Computed values

compound & space group & method & result \\
\hline
anorthite (CAS2) & P-1, No. 2 & r2SCAN shifted to the HSE06 gap & refractive index (589 nm, 24° from c) 1.57; n (λ = 589 nm, E at 3° to b) 1.58; index of refraction at 589 nm along a principal axis tilted 18° from a 1.59 \\
Ca3Co2Si4O14 & Cm & r2SCAN+U shifted to the HSE06 gap & refractive index (589 nm, 12° from c) 1.70; index of refraction at 589 nm along a principal axis tilted 11° from a 1.77; index of refraction for b-polarized light (589 nm) 1.78 \\
Na$_{3}$TlF$_{6}$ & R-3, No. 148 & r2SCAN shifted to the HSE06 gap & ordinary index n$_{o}$ at 589 nm (E ⊥ c) 1.43; index of refraction for c-polarized light (589 nm) 1.47 \\
CsRhMo$_{2}$O$_{8}$ & C2/m, No. 12 & r2SCAN shifted to the HSE06 gap & refractive index (589 nm, 5° from c) 2.01; index of refraction for b-polarized light (589 nm) 2.10; 589 nm index of refraction with vibration direction approximately normal to (100) 2.16 \\
NaAgCuF$_{6}$ & P4$_{2}$nm, No. 102 & r2SCAN shifted to the HSE06 gap & ordinary index n$_{o}$ at 589 nm (E ⊥ c) 2.20; index of refraction for c-polarized light (589 nm) 2.16 \\
CuHgMn$_{2}$O$_{6}$ & C2/m, No. 12 & r2SCAN+U shifted to the HSE06 gap & index of refraction for c-polarized light (589 nm) 2.16; index of refraction for b-polarized light (589 nm) 2.40; index of refraction for 589 nm light polarized perpendicular to the bc-plane 2.44 \\
Li$_{2}$TlReCl$_{8}$ & P-1, No. 2 & r2SCAN+rVV10 shifted to the HSE06 gap & index of refraction for c-polarized light (589 nm) 1.99; n (λ = 589 nm, E at 21° to b) 1.84; index of refraction for 589 nm light polarized perpendicular to the bc-plane 1.96 \\
CsCeCo2F8 & R-3 & r2SCAN+U shifted to the HSE06 gap & ordinary index n$_{o}$ at 589 nm (E ⊥ c) 1.49; index of refraction for c-polarized light (589 nm) 1.50 \\
Dy$_{3}$CuSiS$_{7}$ & P6$_{3}$, No. 173 & r2SCAN shifted to the HSE06 gap & ordinary index n$_{o}$ at 589 nm (E ⊥ c) 2.75; index of refraction for c-polarized light (589 nm) 2.65 \\
BaAg$_{2}$HfSe$_{4}$ & I222, No. 23 & r2SCAN+rVV10 shifted to the HSE06 gap & refractive index for 589 nm light polarised parallel to the a-axis 2.88; index of refraction for b-polarized light (589 nm) 3.00; index of refraction for c-polarized light (589 nm) 2.90 \\
CaAgF$_{6}$ & P-1, No. 2 & r2SCAN shifted to the HSE06 gap & n (λ = 589 nm, E at 33° to b) 1.93; refractive index (589 nm, 42° from c) 1.97; refractive index (589 nm, 56° from c) 4.43 \\
C$_{6}$H$_{24}$F$_{6}$N$_{2}$O$_{2}$Sn & C2/m, No. 12 & r2SCAN+rVV10 shifted to the HSE06 gap & refractive index (589 nm, 3° from c) 1.45; 589 nm index of refraction with vibration direction approximately normal to (100) 1.46; index of refraction for b-polarized light (589 nm) 1.46 \\
CsAgHfS3 & P21/m & r2SCAN+rVV10 shifted to the HSE06 gap & index of refraction at 589 nm along a principal axis tilted 19° from a 2.42; index of refraction for b-polarized light (589 nm) 2.69; refractive index (589 nm, 42° from c) 2.71 \\
CsBiSnI$_{6}$ & P312, No. 149 & r2SCAN shifted to the HSE06 gap + SOC & ordinary index n$_{o}$ at 589 nm (E ⊥ c) 2.73; index of refraction for c-polarized light (589 nm) 2.56 \\
Bi5Al3Br12 & R-3c & r2SCAN+rVV10 shifted to the HSE06 gap & ordinary index n$_{o}$ at 589 nm (E ⊥ c) 2.67; index of refraction for c-polarized light (589 nm) 3.15 \\
Pb$_{3}$O$_{2}$Br$_{2}$ & Pnma, No. 62 & r2SCAN+rVV10 shifted to the HSE06 gap & refractive index for 589 nm light polarised parallel to the a-axis 2.42; index of refraction for b-polarized light (589 nm) 2.36; index of refraction for c-polarized light (589 nm) 2.39 \\
Mn$_{2}$F$_{7}$ & P-1, No. 2 & r2SCAN+U+rVV10 shifted to the HSE06 gap & refractive index (589 nm, 38° from c) 1.58; index of refraction at 589 nm along a principal axis tilted 46° from a 1.64; n (λ = 589 nm, E at 32° to b) 1.76 \\
C$_{13}$H$_{14}$CuN$_{4}$O$_{2}$S & P-1, No. 2 & r2SCAN+rVV10 shifted to the HSE06 gap & n (λ = 589 nm, E at 45° to b) 1.68; 589 nm index of refraction with vibration direction approximately normal to (100) 2.13; refractive index (589 nm, 43° from c) 2.61 \\
K$_{2}$NaTlBr$_{4}$ & P2/m, No. 10 & r2SCAN+rVV10 shifted to the HSE06 gap & index of refraction at 589 nm along a principal axis tilted 8° from a 1.82; index of refraction for b-polarized light (589 nm) 1.82; refractive index (589 nm, nearly ⊥ ab plane) 1.84 \\
LiTl3Co2Cl8 & P-3m1 & r2SCAN+U+rVV10 shifted to the HSE06 gap & ordinary index n$_{o}$ at 589 nm (E ⊥ c) 1.91; index of refraction for c-polarized light (589 nm) 2.00 \\
SrGa$_{2}$Cl$_{8}$ & P2/c, No. 13 & r2SCAN+rVV10 shifted to the HSE06 gap & index of refraction at 589 nm along a principal axis tilted 5° from a 1.72; refractive index (589 nm, nearly ⊥ ab plane) 1.73; index of refraction for b-polarized light (589 nm) 1.74 \\
CsInSn$_{2}$F$_{8}$ & P-1, No. 2 & r2SCAN shifted to the HSE06 gap & index of refraction at 589 nm along a principal axis tilted 34° from a 1.65; n (λ = 589 nm, E at 48° to b) 1.70; refractive index (589 nm, 37° from c) 1.71 \\
SrSnO$_{3}$ (strontium tin oxide) & Imma, No. 74 & r2SCAN shifted to the HSE06 gap & refractive index for 589 nm light polarised parallel to the a-axis 1.95; index of refraction for b-polarized light (589 nm) 1.96; index of refraction for c-polarized light (589 nm) 1.97 \\
LiBe$_{2}$AlSe$_{4}$ & I-42m, No. 121 & r2SCAN shifted to the HSE06 gap & ordinary index n$_{o}$ at 589 nm (E ⊥ c) 2.37; index of refraction for c-polarized light (589 nm) 2.39 \\